HSE06@PBE predicts that CdZnS2 (P3m1) has a theoretical smallest direct gap of 2.391 eV.
r2SCAN meta-GGA predicts that the (001) face of Cs1 I1 (Fm-3m) (thickness t = 11.5 Å) (remark: doubtful: it includes the strain energy of another functional's geometry) has a surface energy per unit area of 0.08 J/m^2.
DFT (PBEsol) gives a neutral Fe antisite on the Co site (FeCo) in Co1 Fe1 (P4/mmm) (-3.6% biaxial strain in the (001) plane, 32-atom supercell) an average nearest-neighbor outward relaxation at the defect site of 0.001 angstrom and a maximum host-atom displacement of 0.008 angstrom.
CHGNet 0.3.0 (machine-learned potential) gives the (010) face of La2 Ni1 O6 Sn1 (P21/c) (thickness t = 11.6 Å) a surface energy per unit area of 0.78 J/m^2.
DFT (PBEsol) gives the (11-20) surface of LaYO3 (P3m1) (5.7 Å film) an ionization potential (IP) of 3.89 eV.
DFT (PBE) gives a substitutional Sb impurity at the Ge site (SbGe) (site 2 of 3) in Ge1 O2 (C2) (substituted fraction x = 1/8) a cell length a of 8.055 angstrom, a lattice constant b of 12.50 angstrom, a lattice parameter c of 5.489 angstrom, an average distance from the dopant site to its 4 nearest neighbors of 1.997 angstrom and a relative change in volume per atom of 3.034 %.
DFT (PBE) predicts that a neutral native Ge interstitial (Ge_i) in Ge1 Si5 (P3m1) (simulation box of 36 atoms) has a maximum host-atom displacement of 1.431 angstrom.
DFT (PBE) predicts that the (100) face of Ge1 La1 Si1 (I-4m2) (thickness t = 8.6 Å) has an average nearest-neighbor distance of 2.668 angstrom, a height difference between the highest and lowest nuclei in the film of 7.258 angstrom and a shortest nearest-neighbor distance of 2.381 angstrom.